First-principles data

1. In$_2$NaRb$_4$Se$_8$Ta (P4$_2$/nmc): r2SCAN+rVV10 shear modulus 12 GPa, Young's modulus 31 GPa
2. CuCo2InS4 (I-42m): r²SCAN bulk modulus 75 GPa
3. (11$\bar{2}$2)-oriented Ca$_2$Ge$_3$Y$_3$ surface (P6$_3$/mcm): r²SCAN surface energy 1.0 J/m2
4. zirconium diphosphide (P4/nmm): r²SCAN density 5.02 g/cm³, energy above competing phases 39 meV/atom, cohesive energy 5.20 eV/atom, states at Fermi level 0.32 per eV per atom [experiment: ZrP2 (Pnma): density = 5.098 g/cm³ (X-ray)]
5. Hf2S3 (C2/m), neutral S vacancy, S-rich: r²SCAN formation energy 4.1 eV
6. Ca6Sn2O (Fm-3m), face: (1 0 0): a learned potential, on slabs that it relaxed and DFT didn't mean surface energy of the equilibrium shape, from slabs that a learned potential relaxed and DFT didn't 0.82 J/m², share of the equilibrium shape on its main form of face, from slabs that a learned potential relaxed and DFT didn't 76 %, flatness of the equilibrium shape, from slabs that a learned potential relaxed and DFT didn't 1, elongation of the equilibrium shape, from slabs that a learned potential relaxed and DFT didn't 1, sphericity of the equilibrium shape, from slabs that a learned potential relaxed and DFT didn't 0.94, share of the equilibrium shape on {100}, from slabs that a learned potential relaxed and DFT didn't 3 %
7. Ge$_2$KLiS$_6$Y$_2$ (R$\bar{3}$): r2SCAN+rVV10 volume 24 Å³/atom
8. Bi3SbTe6 (R-3m): r2SCAN+rVV10 bulk modulus 30 GPa
9. O$_{48}$OsSi$_{23}$ (C2/m): r2SCAN0 formation energy -2.9 eV/atom
10. CSb$_3$Zr$_5$ (Pnma): r²SCAN magnetic moment 0.0 μB/atom
11. B$_4$C$_2$LaTh (R$\bar{3}$m): PBEsol volume 12 Å³/atom
12. AgF$_{16}$Ga$_{15}$O$_{16}$ (P2): r2SCAN+rVV10 volume 11 Å³/atom